Simulation summary

Calculations on cinnabar (mercury sulfide) (+3% shear deformation between [1-100] and [11-20]) with HSE06+D3 yield a CBM effective mass of 0.54 mₑ. In the lab, unstrained HgS (sphalerite, F-43m) shows an electron mass of 0.045 m_e.

Calculations on LuTaSe4 in No. 13 (at 0.5 GPa) with HSE12s yield a calculated minimum direct energy gap of 1.204 eV.

Calculations on SnSTe in No. 24 with DFT-HSE06 yield a calculated energy band gap of 1.8 eV.

With DFT-HSE06, we obtain for ZrTaMo2S8 in No. 25 (biaxially strained by +1% in the (010) plane) a calculated energy band gap of 0.0 eV.

Calculations on Pd6AuPt in No. 123 with PET-MAD-S 1.6 (machine-learned potential) (remark: without LO-TO splitting) yield a highest-frequency Γ mode without LO–TO splitting of 208 cm⁻¹.

Calculations on Ce3Ni2B2N3 in No. 139 with HISS yield a near-Fermi-level density of states (DOS, window half-width ≈ 0.2 eV) of 0.480 states/eV per atom.

Calculations on NbAuGa in No. 194 with DFT-r2SCAN yield a heat of formation of -0.2 eV/atom.

With DFT-PBEsol, we obtain for Ba3Ag2P4 in No. 12 an incompressibility of 51 GPa.

Calculations on PbHgSe2 in No. 156 with PET-MAD-S 1.6 (machine-learned potential) yield a lowest zone-center optical phonon frequency (negative if imaginary) of 28.29 cm⁻¹.

With DFT-PBEsol, we obtain for RhSn2 in Fm-3m a near-Fermi-level density of states (DOS, window half-width ≈ 0.2 eV) of 0.396 states/eV per atom, a Fermi velocity averaged over the Fermi surface of 8.148 10⁵ m/s, a Voigt–Reuss–Hill shear modulus of 34.03 GPa, an aggregate Young's modulus Y (VRH) of 92.91 GPa, an elastic stiffness c11 of 164.7 GPa and an elastic stiffness c12 of 89.88 GPa.

With DFT-r2SCAN, we obtain for CrRh in No. 221 a heat of formation of 0.0 eV/atom.

With SCAN, we obtain for VNbO4 in P21/m (+4.5% shear strain between [001] and [100]) a magnetic moment per atom of 0.3 μ_B/atom.